[r²SCAN+U] LiFe3Pt2O9 (P63/mcm): modulus of rigidity = 75 GPa, elastic modulus (E) = 199 GPa
[r2SCAN] Ba2Ge (Pnma, #62): mean atomic volume = 40 Å^3/atom
[r²SCAN+DMFT at 600 K with a fixed double counting, paramagnetic] TiPd3Zn2 (P-3m1, #164), double counting: fixed, bands: r2scan, kelvin: 600: DMFT-calculated electronic gap of the paramagnet = 0.0 eV, m*/m_band (DMFT) = 1.25, maximum persistent local moment μ_loc (one Cartesian component, paramagnetic DMFT) = 0.45 Bohr magnetons, largest single-axis instantaneous local moment from dynamical mean-field theory = 1.65 Bohr magnetons
[PBEsol] Sr7LaGe2V6O24 (R-3m, #166): crystal density = 5.90 g cm⁻³, E_compound − E_competing phases = 48 meV/atom, density of states at the Fermi energy = 0.31 per eV per atom
[r2SCAN] Mn2Fe3Ge (P4_332, #212): calculated energy gap = 0.0 eV
[r²SCAN+rVV10] Bi2Sn2Te5 (P-3m1): enthalpy of formation = -0.3 eV per atom
[r2SCAN] Sr2InAlO5 (P2_1/c, #14): E_compound − E_competing phases = 13 meV/atom, E_coh = 5.46 eV per atom
[r²SCAN+rVV10] Ag2TaNbTe5 (P-1, #2): crystal density = 8.13 g cm⁻³, E_compound − E_competing phases = 48 meV/atom, E_coh = 4.08 eV per atom, density of states at the Fermi energy = 0.43 per eV per atom
[r2SCAN] GaSiBO5 (P1): mean atomic volume = 10 Å^3/atom
[r²SCAN+rVV10] Tl2BeSnTe4 (I-42m, #121): magnetic moment per atom = 0.0 μ_B/atom
[diffusion Monte Carlo on cohesion (with LDA's fixed nodes)] Al2O3 (Pbcn): E_coh (DMC) = 6.35 eV per atom [measured: Al2O3 (phase not stated): cohesive energy = 3076 kJ/mol (298 K, enthalpy of atomisation at 298.15 K)]
[r²SCAN+rVV10] Bi2Sn3Se3(210) surface (Pm-3m, #221) (remark: perhaps lowered by a distortion): surface energy per unit area = 0.4 J m⁻²
[r²SCAN+U] Fe2SiO4(PO4) (Pmma): enthalpy of formation = -2.1 eV per atom
[r²SCAN+U+rVV10] AuVCl6 (P-1): crystal density = 3.79 g cm⁻³, E_compound − E_competing phases = 22 meV/atom
[r²SCAN+rVV10] Sc2SnO5 (Cc): magnetic moment per atom = 0.0 μ_B/atom
[r²SCAN+rVV10] K5NaHg3PbSn2 (Amm2, #38): enthalpy of formation = -0.3 eV per atom
[r2SCAN] FeCoAl2 (Imma), (001) surface: surface energy per unit area = 2.0 J m⁻²
[r2SCAN] Ca3CrO4 (Pmmm, #47): compression modulus = 119 GPa
[r2SCAN] Be3NiO5 (Cmc21): magnetic moment per atom = 0.0 μ_B/atom
[r2SCAN] AgTiNbO5 (Cm): crystal density = 5.39 g cm⁻³, E_compound − E_competing phases = 40 meV/atom, E_coh = 6.04 eV per atom
[r2SCAN] GaMo2O6 (P4_2/mnm, #136): enthalpy of formation = -2.1 eV per atom
[r²SCAN+DMFT at 600 K with J = 0.62 eV and a fixed double counting, paramagnetic] Sm2CrCo3Si4 (P-4m2), j: 0.62, double counting: fixed, bands: r2scan, kelvin: 600 (remark: 4f levels left out; 4f moments left out): DMFT-calculated electronic gap of the paramagnet = 0.0 eV, maximum persistent local moment μ_loc (one Cartesian component, paramagnetic DMFT) = 1.61 Bohr magnetons, largest single-axis instantaneous local moment from dynamical mean-field theory = 2.44 Bohr magnetons
[r²SCAN+rVV10] SnIrTeSe6 (C2/m, #12): magnetic moment per atom = 0.0 μ_B/atom
[r²SCAN+U] Hf2VO6 (P4_2/mnm, #136): modulus of rigidity = 112 GPa, elastic modulus (E) = 289 GPa